Simulation summary

At the r2SCAN level, Zr3NiAs2(001) [Pnma, no. 62] (no spin) shows a WF of 4.03 eV. At the r2SCAN level, PbCeN [P4/nmm, no. 129] shows a D_calc of 8.84 g/cm3, an energy relative to competing phases of -35 meV atom⁻¹, a cohesive energy (E_coh) of 5.03 eV atom⁻¹ and a DOS at the Fermi level of 0.32 per eV per atom. At the r2SCAN level, Al2Ge2O7 [C2/c, no. 15] shows a D_calc of 4.09 g/cm3, an energy relative to competing phases of 33 meV atom⁻¹ and a cohesive energy (E_coh) of 5.61 eV atom⁻¹. At the r2SCAN level, ScNbO4 [I4_1md, no. 109] (no spin) shows an E_f of -3.32 eV atom⁻¹. According to r2SCAN, TiGeSb [P4/nmm, no. 129] has a shear modulus μ of 86 GPa and an E of 203 GPa. According to r2SCAN+rVV10, Ag2ZnSnTe4 [I-4] has a D_calc of 5.98 g/cm3, an energy relative to competing phases of 18 meV atom⁻¹ and a cohesive energy (E_coh) of 2.92 eV atom⁻¹. At the r2SCAN level, La2Cu5Ga3 [Pm, no. 6] shows a D_calc of 7.41 g/cm3, an energy relative to competing phases of 39 meV atom⁻¹, a cohesive energy (E_coh) of 3.96 eV atom⁻¹ and a DOS at the Fermi level of 0.46 per eV per atom. At the r2SCAN level, AlZr6N4 [Cmcm, no. 63] shows a D_calc of 6.61 g/cm3, an energy relative to competing phases of 51 meV atom⁻¹, a cohesive energy (E_coh) of 6.68 eV atom⁻¹ and a DOS at the Fermi level of 0.37 per eV per atom. According to r2SCAN, BaAu12 [I4/mmm, no. 139] has a net spin moment of 0.00 μB/atom. At the HSEsol level, Cu8In7AlSe8S8 [C2, no. 5] shows a D_calc of 5.26 g/cm3 and an energy relative to competing phases of 16 meV atom⁻¹. According to r2SCAN, CuAl2AsSe2(001) [I-4m2, no. 119] has a surface energy of 0.32 J m-2. At the r2SCAN level, the (100) surface of SrZr3N4 [I4/mmm] shows an adsorption energy of CH3 calculated with the r²SCAN functional of -0.22 eV.